Computed values

When HfTi2N2 (#71) is calculated with optB88-vdW, the ΔEf is -1.79 eV/atom.
When Ti4VN4 (#87) is calculated with r2SCAN+rVV10, the ΔEf is -1.79 eV/atom.
We ran PBEsol on In3BP4 (#44) and found that its ΔEf is 0.20 eV/atom.
We ran HSE06 on ZrMoSe2Te2 (P2/m) (remark: doubtful: it includes the strain energy of another functional's geometry) and found that its ΔEf is -0.75 eV/atom.
We ran PET-OMat-S (machine-learned potential) on Zr4CrMn3 (P4/mmm) and found that its ΔEf is -0.01 eV/atom.
When Sr3Mg2Ag2Sb4 (P-3m1) is calculated with PBEsol, the ΔEf is -0.76 eV/atom.
When BaAgCl6 (R-3m) is calculated with HSE06 (remark: doubtful: it includes the strain energy of another functional's geometry), the ΔEf is -0.94 eV/atom.
We ran rev-vdW-DF2 on CdPO2F (#11) and found that its ΔEf is -1.69 eV/atom.
We ran N12 on ZrMo3Se2Te6 (#156) (remark: doubtful: it includes the strain energy of another functional's geometry) and found that its ΔEf is -0.52 eV/atom.
When TaAg2Al5 (#139) is calculated with r²SCAN, the ΔEf is -0.14 eV/atom.
We ran LAK on SrLaPSe (R3m) and found that its ΔEf is -2.01 eV/atom.
When Ta2W3Mo2 (#166) is calculated with PET-OMat-S (machine-learned potential), the ΔEf is -0.12 eV/atom.
When CrAs (#109) is calculated with r²SCAN, the ΔEf is -0.16 eV/atom.
When Cu5Zn4In (P4/mmm) is calculated with rev-vdW-DF2 (remark: doubtful: it includes the strain energy of another functional's geometry), the ΔEf is -0.04 eV/atom.
When W2MoSe3STe2 (#1) (P1 configuration, 46% heteroatomic pairs) is calculated with PET-OMat-S+D3(BJ) (machine-learned potential), the ΔEf is -0.49 eV/atom.
When W2Mo2CrC5 (#8) is calculated with PET-OMat-S (machine-learned potential), the ΔEf is -0.14 eV/atom.